1. ordered GeS0.5Te0.5(010) (space group P2_1/m, no. 11), 6.0 Å thick layer: HSE06 ionization potential 5.23 eV
2. NaCl-type AgF(001), 9.8 Å thick layer: PBEsol ionization potential 6.24 eV
3. CaPdSeO6(11-20) (space group P312, no. 149), 5.0 Å thick layer: MS-PBEl ionization potential 6.58 eV
4. BeAs2(001) (space group P2_1/c, no. 14), 11.0 Å thick layer: mTASK ionization potential 5.18 eV
5. ordered HfSe1.2Te0.8, two-dimensional (2D) nanosheet: r2SCAN ionization potential 5.10 eV
6. CsLiPbSe2, slab cut parallel to the (001) plane, about 10 Å thick, orientation given in the ordered crystal's axes, with rubidium in place of the outermost cesium: HSE06 ionization potential 4.27 eV
7. Li2NiO2 (space group P-3m1), (0001) surface, 4.9 Å film: PBEsol+U ionization potential 3.06 eV
8. ScSbSe2Te, neutral Te vacancy (next to 3 Sb) in a sheet, 30-atom cell: PBEsol (remark: doubtful) ionization potential 4.83 eV